* Al at the Σ5 (210)[001] symmetric tilt grain boundary of Rh (fcc), solute in place of Rh, solute density per area 1.24 nm⁻²: LAK + Landauer transport (remark: the same calculation in r2SCAN missed its lab check on pure metals' clean boundaries; may not be converged) solute contribution to the specific grain boundary resistance 0.072 fΩ m², specific resistance 0.374 fΩ m², mean electron reflectance 47.0 %, Landauer conductance per unit area 1.257 ×10¹⁵ S/m²
* amorphous SiO2 with 4.1 OH per nm², tricarbonyl(cycloheptatriene)molybdenum adsorbed on a full inhibitor layer of trimethoxy(propyl)silane (bound by Si(nPr)(OMe)3 + H* → SiC5H13O2* + CH4O; 2.8 per nm²), 1.45 nm² cell: transition-state theory on rev-vdW-DF2//r2SCAN+rVV10 (remark: not checked against measurements; one patch of a glass that a learned potential made; the slab has a lower form; with estimated vibrations) log10 of the rate coefficient for molecular desorption in s⁻¹ at 150 °C 12.7
* amorphous In-Ga-Zn-O (In:Ga:Zn = 1:1:4), Zn atom (neighbours O at 1.97, 2.04, 2.05, 2.13 and 2.36 Å; nearest metal Zn at 2.69 Å), quenched, defect-free, sample ID 4: r2SCAN ΔSCF (remark: not checked against measurements; a learned potential made the glass) XPS chemical shift ΔEb of the Zn 2p level relative to its mean in the defect-free film 0.43 eV
* A-type La₂O₃, Mo(La): DD-RSH-CAM emission linewidth at 300 K for electron capture by the +3 charge state 0.80 eV
* gas-phase dissociation Ru(acac)3 → Ru(acac)2 + acac, acac: acetylacetonato: B2GP-PLYP-D3(BJ)//ωB97X-D3(BJ) (remark: not checked against measurements) D_0 3.33 eV
* diamond cubic Si (Fd3̄m), nearest-neighbor Cᵢ–Ge(Si) pair, charge 0, Cs symmetry, local vibrational mode: the highest of 2: r2SCAN meta-GGA wave number within the harmonic approximation 957 1/cm, ω_harm (64-site cell, 1 k-point) 974 1/cm, vibrational frequency in the harmonic approximation with the defect's C labelled as ¹³C rather than ¹²C 927 1/cm
* gas-phase reaction e + MoBr₂(CO)₄ → MoBr(CO)₄ + Br⁺ + 2e: B2GP-PLYP-D3(BJ)//ωB97X-D3(BJ) (remark: not checked against measurements) thermochemical threshold Eth(0 K) 14.15 eV
* wurtzite Al0.75Sc0.25N with La on 8.33% of the cation sites, (0001) film at -1% biaxial strain, one quasi-random Al32Sc12La4N48 cell, single domain: DFT-LDA (remark: not checked against measurements) elastic stiffness C11 273 GPa, elastic stiffness C12 154 GPa, elastic stiffness C13 124 GPa, elastic stiffness C33 236 GPa, elastic stiffness C44 74 GPa
* hexagonal AlCTa₂ (P6₃/mmc), Co diffusion via vacancies, substitutional on the Al site, paired with V_Al: RPBE on r2SCAN geometries (remark: not checked against measurements; a lower path may be missing; activation energies built on it missed their lab check) migration energy in the (001) plane 0.71 eV, maximum saddle-point energy of the dopant-moving jumps, with the lowest dopant–vacancy pair as zero 0.71 eV
* NH₂/H-terminated AlN(101̄0) (one NH₂ on each surface Al, one H on each surface N), band of the antisymmetric C-H stretch of CH3 bonded to N (the higher in wavenumber of 2 such; 2 modes per cell) at the reacting site after the step N-H* + Hf(NEtMe)4 → N-Hf(NEtMe)3* + HNEtMe, 0.9 nm² surface cell: rev-vdW-DF2 (remark: the product may have lower forms) mean bond distance of the stretching bonds 1.102 angstrom
* amorphous InGaZnO4, In atom (neighbours O at 2.09, 2.17, 2.17, 2.23 and 2.53 Å; H at 1.86 Å; nearest metal Zn at 3.01 Å; 1.86 Å from the defect) at an O vacancy holding one H (charge +1; as H on metal; the missing O was bonded to 2 In and 1 Zn; nearest metals In at 2.1 Å, In at 2.1 Å, Zn at 2.3 Å, Ga at 2.9 Å and Zn at 3.1 Å): LAK on r2SCAN geometries (remark: such values missed their lab check, which had only other elements; a learned potential made the glass; the structure isn't a minimum in HSE06) ¹¹⁵In C_Q 202 MHz, quadrupolar asymmetry 0.76
* Si₂N₂O in non-crystalline form, reaction Si-O + H2 → Si-H + H-O of one molecule with one Si-O bond, at the bond with the lowest-energy activated complex found: r2SCAN on r2SCAN+rVV10 geometries (remark: barely checked against measurements; a learned potential made the glass; probably about 0.2 eV too low, to judge by coupled cluster on molecules; the attacked bond doesn't fully break) ETS − E(lowest state of the molecule beside the bond) 1.69 eV
* two-atom system of uncharged Be and Fe in free space, different orbitals for different spins, lowest state found: scalar-relativistic r2SCAN ⟨S²⟩ value at R = 0.1 Å 0.00, ⟨S²⟩ value at R = 0.125 Å 0.00, ⟨S²⟩ value at R = 0.15 Å 0.00, ⟨S²⟩ value at R = 0.2 Å 0.00, ⟨S²⟩ value at R = 0.25 Å 0.00, ⟨S²⟩ value at R = 0.3 Å 0.00
* a free-standing (001) film of 4 cation layers cut from tetragonal (P42/nmc) ZrO2, indexed on a 3.6 × 3.6 × 5.2 Å cell, with 2 H2O taken up on each face per 26 Å² cell: r2SCAN on r2SCAN+rVV10 geometries (remark: not checked against measurements; the film left that phase as it relaxed, and what it became depends on the search; sensitive to the arrangement of H) magnitude of the vacuum-level step across the film 0.01 eV
* gas-phase reaction Te(NiPr2)2 → TeH(NiPr2) + iPrN=CMe2: transition-state theory on r2SCAN-D4//PBE0-D3(BJ) (remark: not checked against measurements; the program warned about an electronic state) log10 of the HPL rate constant k∞ in s⁻¹ at 200 °C -3.0, log10 of the HPL rate constant k∞ in s⁻¹ at 300 °C -0.1, log10 of the HPL rate constant k∞ in s⁻¹ at 400 °C 1.9
* clean (0001) surface of ruthenium, surface Ru atom (bonded to 9 Ru, and to C of the adsorbate; level with the adsorbate-free surface's top heavy atom) beside intact adsorbed HfCp2Me2, adsorbate coverage of 0.99 per nm²: PBEsol ΔSCF on r2SCAN+rVV10 geometries (remark: its lab check passed, but had no case like this; at best metastable, as a reacted form is lower) Ru 3d5/2 binding energy (referenced to the Fermi level, calibrated to one measured line) 279.74 eV, ΔEB(Ru 3d5/2) relative to the substrate line -0.25 eV